DFT results

crystal; symmetry; system; method; remark; result
MnNiGa₂; No. 225; -; DFT (PBEsol); -; calculated band-gap energy 0.0 eV
C15 ScAl2; Fd-3m; -; revPBE; -; near-Fermi-level density of states (DOS, window half-width ≈ 0.2 eV) 0.604 states/eV per atom
ZrTiN2; P4/mmm; -; DFT (PBE); -; atomic volume 11 Å³/atom
CoNiIn₂; No. 123; -2.4% biaxial strain in the (001) plane, other dimensions held; MACE-MPA-0 (machine-learned potential); without LO-TO splitting; highest-frequency Γ mode without LO–TO splitting 196 cm⁻¹
Ti₂TaNb₃N₆; No. 8; +2.4% biaxial strain in the (100) plane, other dimensions held; DFT (PBE); -; "average nearest-neighbor distance 2.159 Å; shortest Ta–X distance (X in the first shell) 2.129 Å; maximum first-shell bond length around tantalum 2.253 Å"
ScSbSe₂Te; -; 2D sheet; DFT (PBEsol); doubtful; ionization energy 6.0 eV
NbN; No. 186; at 6 GPa; DFT (PBEsol); -; volumetric change -2.446 %
MnTiCl₆; -; 2D sheet, +2.4% biaxial strain in its plane; DFT (PBEsol); -; "average nearest-neighbor distance 2.368 Å; separation of the outermost nuclei along the surface normal 2.714 Å; shortest Ti–X distance (X in the first shell) 2.351 Å; maximum first-shell bond length around titanium 2.351 Å"
CrB-type CaSi; -; -; DFT-LDA; doubtful; average electron speed at the Fermi level 3.395 10⁵ m/s
C11b FeAl₂; -; -; WC; -; atomic volume 13 Å³/atom
Li₂TaNbO₆; No. 148; -; DFT (PBEsol); -; electron effective mass 0.60 mₑ
ordered Ge₀.₂₅Si₀.₇₅O₂; No. 12; +2% uniaxial strain along [001]; GW (G₀W₀@PBE); -; calculated direct band gap 6.856 eV